Computed values

crystal	space group	theory	spin contribution to the U magnetic moment [Bohr magnetons]	measured
uranium tetraboride (UB$_4$)	P4/mbm, no. 127	AM05	0.00	-
Ru2USi2	I4/mmm, no. 139	RPBE	1.91	ordered moment = 0.03 μB (CeCu2Si2 type, for U)